{"formula": "diamond cubic elemental silicon", "sg": "Fd-3m", "case": "interstitial iron atom, charge +1, spin 3/2, about C3v symmetry, nucleus: Si with 4 Si at 2.35 to 2.36 Å, 4.56 Å from the atom with the most spin, mean of 3 alike", "xc": "HSE06", "remark": "the isotropic part lacks core polarization", "isotropic hyperfine constant a(²⁹Si) [MHz]": -2.93, "anisotropic ²⁹Si hyperfine constant b (A∥ = a + 2b) [MHz]": -0.40}